Computed values

Q: What does PET-MAD-S 1.6 (machine-learned potential) give for Al₇PAs₆ [R3m]?
A: The shear modulus (Hill average) is 40.56 GPa, the Young's modulus (Hill average) is 101.9 GPa, the elastic constant C11 is 132.0 GPa, the elastic constant C12 is 42.73 GPa, the elastic constant C13 is 33.88 GPa and the elastic constant C33 is 140.8 GPa.